Simulation summary

DFT-PBEsol predicts that CN/Si(111) has a grafting energy of 0.0932 eV per site.